Sr3Lu4O9 (R3) / MACE-MPA-0 (machine-learned potential) / K_0: 118 GPa
Ag1 Au1 In1 (110) (No. 107), 4.5 Å film / DFT (r2SCAN) / work function Φ: 4.22 eV
NaO (Cmce), (110) surface, 4.3 Å film / r2SCAN+D3(BJ)-ATM / surface formation energy: 0.73 J/m^2
NiAs-type AlP (P63/mmc) / SevenNet-0 (machine-learned potential) / volume: 16.6 Å^3/atom
Bi1 Fe1 La2 O6 (No. 146), neutral interstitial copper atom, 30-atom cell / DFT (r2SCAN) / net spin magnetic moment per cell: 14 μB / maximum local spin moment: 4.039 μB
As4 U3 (No. 220), hafnium-for-uranium substitution, 1 in 12 / DFT (PBEsol) / unit-cell edge length a: 8.338 Å / average distance from the impurity site to the 8 nearest atoms: 2.833 Å / relative change in volume per atom: -0.992 %
Au3 Cu2 (No. 12) / optB88-vdW / average DOS within approximately ±0.2 eV of the Fermi level: 0.287 states/eV per atom
Ir1 Ru1 Si2 Sr1 (100) (No. 119), 8.3 Å film / DFT (LDA) / work function Φ: 4.26 eV
VRu2Si (P4/mmm), Cr substituting for V, 1 in 8 / DFT (r2SCAN) / spin polarization P close to the Fermi level: 70.73 % / maximum local spin moment: 3.033 μB
Cs1 S1 Se2 V1 (010) (No. 2), 13.1 Å film / DFT (PBEsol) / work function Φ: 3.34 eV
Cd1 Pt1 Si1 (No. 62) / DFT (LDA) / computed energy gap: 0.00 eV
In1 Nb1 Ta1 (No. 107) / DFT (PBEsol) / K_0: 151 GPa
Co8 Sn1 (101) (No. 139), 9.7 Å film / r2SCAN+rVV10 / average DOS within approximately ±0.2 eV of the Fermi level: 0.609 states/eV per atom / spin polarization P close to the Fermi level: -49.14 % / maximum local spin moment: 2.044 μB
Y2O2BrI (P4mm) / GW (G₀W₀@HSE06) / computed maximum bandgap in the neighbourhood of the Fermi energy: 5.434 eV / computed HOMO-LUMO gap: 5.434 eV
As1 Bi1 Ca2 (No. 123) / DFT (r2SCAN) / unit-cell edge length a: 3.586 Å / c-axis length: 8.425 Å
BaAuSbTe3 (P21/m), (010) surface, 6.7 Å film / vdW-DF2 / IP: 4.57 eV
Ho2Fe6BC3 (P-6m2) / PET-OMat-S (machine-learned potential) / volume: 10.4 Å^3/atom
WMo4S4Se6 (Cm) / HSE12 / computed lowest direct band-gap energy E_dir: 2.179 eV / orientationally averaged effective hole mass (harmonic average): 0.747 m_e
Cs2 F4 V1 (No. 139), chlorine-for-fluorine substitution (next to 1 V), 1 in 20 / DFT (r2SCAN) (remark: not the ground state) / net spin magnetic moment per cell: 15 μB / maximum local spin moment: 2.416 μB
Br6 Cs1 Li2 Y1 (No. 1), zinc-for-lithium substitution (site 2 of 2), 1 in 6 / hybrid DFT (HSE06) / substitution energy E_sub: 3.24 eV
S1 Se2 Te1 Zn4 (11-20) (No. 160), 4.0 Å film / hybrid DFT (HSE06) / surface formation energy: 0.22 J/m^2
As5 La1 P1 Y5 (No. 8) / DFT (r2SCAN) / average DOS within approximately ±0.4 eV of the Fermi level: 0.086 states/eV per atom / E_mix (ref. LaY5As6 and LaY5P6, both C2/m): 1.931 meV atom⁻¹
Ba1 O8 P2 Sc1 (No. 164), selenium-for-phosphorus substitution, 1 in 6 / DFT (r2SCAN) / unit-cell edge length a: 5.311 Å / c-axis length: 7.441 Å / average distance from the impurity site to the 4 nearest atoms: 1.635 Å / relative change in volume per atom: 1.462 %
Bi1 O3 Sr1 (11-20) (No. 148), 6.1 Å film / r2SCAN+D3(BJ)-ATM / electron affinity: 4.17 eV